DFT results

TiWAl in Fmm2 (uniaxial strain ε = -0.8% along [010]) was studied in DFT-PBEsol, where its density of states within about 0.2 eV of the Fermi level equals 0.823 states/eV per atom, its energy relative to the unstrained cell equals 0.930 meV/atom and its uniaxial stress, positive in tension equals -2.007 GPa. A sheet of WReS4 (+2% uniaxial strain along a shortest lattice vector) was studied in DFT (LDA), where its density of states within about 0.2 eV of the Fermi level equals 0.538 states/eV per atom, its energy relative to the unstrained cell equals 3.225 meV/atom and its uniaxial stress, positive in tension equals 1.736 N/m. Sr$_{2}$Cu$_{2}$SiGe in Pmm2 was studied in DFT-PBEsol, where its density of states within about 0.2 eV of the Fermi level equals 0.584 states/eV per atom. Mn$_{2}$FeNi in P4mm was studied in DFT-r2SCAN, where its density of states within about 0.2 eV of the Fermi level equals 0.925 states/eV per atom, its mean Fermi velocity equals 2.516 10⁵ m/s, its spin polarisation near the Fermi level equals 30.63 % and its largest spin moment on one atom equals 2.907 μB. rocksalt germanium carbide in Fm$\bar{3}$m (under biaxial strain of +1.5% in the (001) plane) was studied in GFN1-xTB (tight binding), where its density of states within about 0.2 eV of the Fermi level equals 0.489 states/eV per atom, its mean Fermi velocity equals 5.534 10⁵ m/s, its energy relative to the unstrained cell equals 4.114 meV/atom and its mean in-plane stress, positive in tension equals 4.454 GPa. niobium arsenide in P$\bar{6}$m2 was studied in DFT-PBE, where its density of states within about 0.2 eV of the Fermi level equals 0.203 states/eV per atom and its mean Fermi velocity equals 3.298 10⁵ m/s. A sheet of VSSe (using the MoSSe cell parameters) was studied in DFT-PBE, where its density of states within about 0.2 eV of the Fermi level equals 0.389 states/eV per atom, its spin polarisation near the Fermi level equals -10.24 % and its largest spin moment on one atom equals 0.724 μB. Sn$_{2}$SSe$_{2}$Te in P3m1 (at p = 2 GPa) was studied in PBE+D3(BJ), where its density of states within about 0.2 eV of the Fermi level equals 0.480 states/eV per atom. Within DFT-PBEsol, NiAgPt2 in R-3m (remark: doubtful) is found to have a density of states within about 0.2 eV of the Fermi level of 1.152 states/eV per atom. GaGe2SbTe5 in P3m1 (-1.5% biaxial strain in the (0001) plane) was studied in DFT-PBE, where its density of states within about 0.2 eV of the Fermi level equals 0.345 states/eV per atom. Within rSCAN, YGa$_{3}$ in Pm$\bar{3}$m (using the YAl$_{3}$ cell parameters) is found to have a density of states within about 0.2 eV of the Fermi level of 0.417 states/eV per atom. Within DFT-r2SCAN, tetragonal molybdenum dioxide (optimized at 5 GPa from an initial P$\bar{4}$21m cell) is found to have a density of states within about 0.2 eV of the Fermi level of 0.198 states/eV per atom, a spin polarisation near the Fermi level of 100 % and a largest spin moment on one atom of 1.899 μB. Within DFT-PBE, La2ScTiO6 in P4/mmm (remark: doubtful) is found to have a density of states within about 0.2 eV of the Fermi level of 0.423 states/eV per atom, a spin polarisation near the Fermi level of 21.10 % and a largest spin moment on one atom of 0.263 μB. LaNbInC in P6$_{3}$mc was studied in DFT-r2SCAN, where its density of states within about 0.2 eV of the Fermi level equals 0.641 states/eV per atom. MoReS$_{2}$Se$_{2}$ in P$\bar{6}$m2 was studied in DFT-PBE, where its density of states within about 0.2 eV of the Fermi level equals 0.379 states/eV per atom. Within DFT-PBEsol, CoCu in P$\bar{6}$m2 is found to have a density of states within about 0.2 eV of the Fermi level of 1.035 states/eV per atom, a mean Fermi velocity of 3.123 10⁵ m/s, a spin polarisation near the Fermi level of -66.20 % and a largest spin moment on one atom of 1.613 μB. SrNi$_{5}$ in P6/mmm was studied in r2SCAN+rVV10, where its density of states within about 0.2 eV of the Fermi level equals 0.909 states/eV per atom, its spin polarisation near the Fermi level equals -71.35 % and its largest spin moment on one atom equals 0.571 μB. Within DFT-r2SCAN, ZrTiN2 in P4/mmm is found to have a density of states within about 0.2 eV of the Fermi level of 0.420 states/eV per atom, a mean Fermi velocity of 7.234 10⁵ m/s and an energy relative to the P-6m2 structure of -65.33 meV/atom. Within DFT-r2SCAN, Zr2V2WRe in C2/m is found to have a density of states within about 0.2 eV of the Fermi level of 0.758 states/eV per atom. Ti2Ta2Si3Ge in Pmm2 (+3.6% biaxial strain in the (001) plane, other dimensions held) was studied in DFT-PBE, where its density of states within about 0.2 eV of the Fermi level equals 0.573 states/eV per atom. Within DFT-PBEsol, antifluorite magnesium plumbide (remark: doubtful) is found to have a density of states within about 0.2 eV of the Fermi level of 0.108 states/eV per atom. tantalum in Im$\bar{3}$m was studied in WC, where its density of states within about 0.2 eV of the Fermi level equals 1.309 states/eV per atom and its mean Fermi velocity equals 6.136 10⁵ m/s. HfTi$_{2}$N$_{3}$ in Immm (uniaxial strain ε = -1.2% along [100]) was studied in DFT-PBE, where its density of states within about 0.2 eV of the Fermi level equals 0.415 states/eV per atom, its energy relative to the unstrained cell equals 2.002 meV/atom and its uniaxial stress, positive in tension equals -4.966 GPa. AuAgCd2 in Fm-3m was studied in r2SCAN+D3(BJ), where its density of states within about 0.2 eV of the Fermi level equals 0.236 states/eV per atom, its mean Fermi velocity equals 15.20 10⁵ m/s, its shear modulus (Hill average) equals 20.01 GPa, its Young's modulus (Hill average) equals 56.55 GPa, its elastic constant C11 equals 111.1 GPa and its elastic constant C12 equals 106.6 GPa.